First-principles data

Crystal  System  Method  Remark  Result
B + Pd system (two neutral atoms in free space)  collision: head-on, energy: CM frame, electronic state: lowest found  scalar-relativistic CCSD(T)  not checked against measurements  r<sub>min</sub>(E = 3000 eV) 0.245 angstrom
Ge + In system (two neutral atoms in free space)  collision: head-on, energy: CM frame, electronic state: lowest found  scalar-relativistic PBE0  not checked against measurements  r<sub>min</sub>(E = 1000 eV) 0.641 angstrom
Rb + Pt system (two neutral atoms in free space)  collision: head-on, energy: CM frame, electronic state: lowest found  scalar-relativistic r2SCAN  not checked against measurements  r<sub>min</sub>(E = 300 eV) 0.949 angstrom; r<sub>min</sub>(E = 1000 eV) 0.707 angstrom; r<sub>min</sub>(E = 3000 eV) 0.518 angstrom
an isolated pair of neutral Sn and Te atoms  lowest electronic state found, head-on collision, by centre-of-mass energy  scalar-relativistic Hartree-Fock  not checked against measurements  r<sub>min</sub>(E = 1 eV) 2.081 angstrom; r<sub>min</sub>(E = 3 eV) 1.988 angstrom; r<sub>min</sub>(E = 10 eV) 1.800 angstrom; r<sub>min</sub>(E = 30 eV) 1.557 angstrom; r<sub>min</sub>(E = 100 eV) 1.259 angstrom; r<sub>min</sub>(E = 300 eV) 1.006 angstrom
Y + Sn system (two neutral atoms in free space)  collision: head-on, energy: CM frame, electronic state: lowest found  scalar-relativistic PBE0  not checked against measurements  r<sub>min</sub>(E = 1 eV) 2.148 angstrom; r<sub>min</sub>(E = 3 eV) 2.021 angstrom; r<sub>min</sub>(E = 10 eV) 1.791 angstrom; r<sub>min</sub>(E = 30 eV) 1.527 angstrom; r<sub>min</sub>(E = 100 eV) 1.213 angstrom; r<sub>min</sub>(E = 300 eV) 0.941 angstrom
an isolated pair of neutral V and Rb atoms  lowest electronic state found, head-on collision, by centre-of-mass energy  scalar-relativistic MP2  not checked against measurements; less sure, as one determinant describes the pair poorly  r<sub>min</sub>(E = 1 eV) 2.285 angstrom; r<sub>min</sub>(E = 3 eV) 1.960 angstrom
Y + Y system (two neutral atoms in free space)  collision: head-on, energy: CM frame, electronic state: lowest found  scalar-relativistic PBE0  not checked against measurements  r<sub>min</sub>(E = 1000 eV) 0.644 angstrom; r<sub>min</sub>(E = 3000 eV) 0.4619 angstrom
Sc + Sr system (two neutral atoms in free space)  collision: head-on, energy: CM frame, electronic state: lowest found  scalar-relativistic Hartree-Fock  not checked against measurements  r<sub>min</sub>(E = 1000 eV) 0.562 angstrom; r<sub>min</sub>(E = 3000 eV) 0.3861 angstrom
an isolated pair of neutral Mg and Sn atoms  lowest electronic state found, head-on collision, by centre-of-mass energy  scalar-relativistic Hartree-Fock  not checked against measurements  r<sub>min</sub>(E = 1 eV) 2.192 angstrom; r<sub>min</sub>(E = 3 eV) 1.982 angstrom; r<sub>min</sub>(E = 10 eV) 1.655 angstrom; r<sub>min</sub>(E = 30 eV) 1.322 angstrom; r<sub>min</sub>(E = 100 eV) 1.015 angstrom; r<sub>min</sub>(E = 300 eV) 0.774 angstrom
Mo + Mo system (two neutral atoms in free space)  collision: head-on, energy: CM frame, electronic state: lowest found  scalar-relativistic Hartree-Fock  not checked against measurements  r<sub>min</sub>(E = 3000 eV) 0.4761 angstrom
Ti + V system (two neutral atoms in free space)  collision: head-on, energy: CM frame, electronic state: lowest found  scalar-relativistic LDA  not checked against measurements  r<sub>min</sub>(E = 1 eV) 1.380 angstrom; r<sub>min</sub>(E = 3 eV) 1.340 angstrom; r<sub>min</sub>(E = 10 eV) 1.243 angstrom; r<sub>min</sub>(E = 30 eV) 1.096 angstrom; r<sub>min</sub>(E = 100 eV) 0.885 angstrom; r<sub>min</sub>(E = 300 eV) 0.688 angstrom
Al + P system (two neutral atoms in free space)  collision: head-on, energy: CM frame, electronic state: lowest found  scalar-relativistic PBE0  not checked against measurements  r<sub>min</sub>(E = 1000 eV) 0.391 angstrom; r<sub>min</sub>(E = 3000 eV) 0.238 angstrom
C + Mn system (two neutral atoms in free space)  collision: head-on, energy: CM frame, electronic state: lowest found  scalar-relativistic LDA  not checked against measurements  r<sub>min</sub>(E = 1 eV) 1.147 angstrom; r<sub>min</sub>(E = 3 eV) 1.109 angstrom; r<sub>min</sub>(E = 10 eV) 1.014 angstrom; r<sub>min</sub>(E = 30 eV) 0.875 angstrom; r<sub>min</sub>(E = 100 eV) 0.691 angstrom; r<sub>min</sub>(E = 300 eV) 0.518 angstrom
an isolated pair of neutral Ti and Hf atoms  lowest electronic state found, head-on collision, by centre-of-mass energy  scalar-relativistic ωB97M-V  not checked against measurements  r<sub>min</sub>(E = 300 eV) 0.835 angstrom; r<sub>min</sub>(E = 1000 eV) 0.615 angstrom; r<sub>min</sub>(E = 3000 eV) 0.4406 angstrom
Y + I system (two neutral atoms in free space)  collision: head-on, energy: CM frame, electronic state: lowest found  scalar-relativistic CCSD(T)  not checked against measurements  r<sub>min</sub>(E = 3000 eV) 0.4987 angstrom
P + Ni system (two neutral atoms in free space)  collision: head-on, energy: CM frame, electronic state: lowest found  scalar-relativistic LDA  not checked against measurements  r<sub>min</sub>(E = 1 eV) 1.461 angstrom; r<sub>min</sub>(E = 3 eV) 1.406 angstrom; r<sub>min</sub>(E = 10 eV) 1.279 angstrom; r<sub>min</sub>(E = 30 eV) 1.093 angstrom; r<sub>min</sub>(E = 100 eV) 0.870 angstrom; r<sub>min</sub>(E = 300 eV) 0.679 angstrom
an isolated pair of neutral Fe and Cu atoms  lowest electronic state found, head-on collision, by centre-of-mass energy  scalar-relativistic CCSD(T)  not checked against measurements  r<sub>min</sub>(E = 1 eV) 1.798 angstrom; r<sub>min</sub>(E = 3 eV) 1.656 angstrom; r<sub>min</sub>(E = 10 eV) 1.434 angstrom; r<sub>min</sub>(E = 30 eV) 1.202 angstrom; r<sub>min</sub>(E = 300 eV) 0.727 angstrom; r<sub>min</sub>(E = 1000 eV) 0.525 angstrom
S + Ag system (two neutral atoms in free space)  collision: head-on, energy: CM frame, electronic state: lowest found  scalar-relativistic MP2  not checked against measurements  r<sub>min</sub>(E = 1 eV) 1.739 angstrom; r<sub>min</sub>(E = 3 eV) 1.652 angstrom; r<sub>min</sub>(E = 10 eV) 1.480 angstrom; r<sub>min</sub>(E = 30 eV) 1.267 angstrom; r<sub>min</sub>(E = 100 eV) 1.011 angstrom; r<sub>min</sub>(E = 300 eV) 0.793 angstrom
an isolated pair of neutral Zr and Pt atoms  lowest electronic state found, head-on collision, by centre-of-mass energy  scalar-relativistic MP2  not checked against measurements; lacks spin-orbit coupling, which matters here  r<sub>min</sub>(E = 30 eV) 1.400 angstrom; r<sub>min</sub>(E = 100 eV) 1.173 angstrom
Ca + Sc system (two neutral atoms in free space)  collision: head-on, energy: CM frame, electronic state: lowest found  scalar-relativistic CCSD(T)  not checked against measurements  r<sub>min</sub>(E = 3000 eV) 0.3168 angstrom
an isolated pair of neutral Pt and Hg atoms  lowest electronic state found, head-on collision, by centre-of-mass energy  scalar-relativistic Hartree-Fock  not checked against measurements; lacks spin-orbit coupling, which matters here  r<sub>min</sub>(E = 1 eV) 2.307 angstrom; r<sub>min</sub>(E = 3 eV) 2.114 angstrom; r<sub>min</sub>(E = 10 eV) 1.854 angstrom; r<sub>min</sub>(E = 30 eV) 1.597 angstrom; r<sub>min</sub>(E = 100 eV) 1.305 angstrom
Xe + Cs system (two neutral atoms in free space)  collision: head-on, energy: CM frame, electronic state: lowest found  scalar-relativistic Hartree-Fock  not checked against measurements  r<sub>min</sub>(E = 1000 eV) 0.761 angstrom; r<sub>min</sub>(E = 3000 eV) 0.541 angstrom
Os + Pb system (two neutral atoms in free space)  collision: head-on, energy: CM frame, electronic state: lowest found  scalar-relativistic ωB97M-V  not checked against measurements  r<sub>min</sub>(E = 300 eV) 1.042 angstrom; r<sub>min</sub>(E = 1000 eV) 0.792 angstrom; r<sub>min</sub>(E = 3000 eV) 0.596 angstrom
Pb + Bi system (two neutral atoms in free space)  collision: head-on, energy: CM frame, electronic state: lowest found  scalar-relativistic PBE0  not checked against measurements; lacks spin-orbit coupling, which matters here  r<sub>min</sub>(E = 1 eV) 2.164 angstrom; r<sub>min</sub>(E = 3 eV) 2.061 angstrom; r<sub>min</sub>(E = 10 eV) 1.865 angstrom; r<sub>min</sub>(E = 30 eV) 1.629 angstrom; r<sub>min</sub>(E = 100 eV) 1.346 angstrom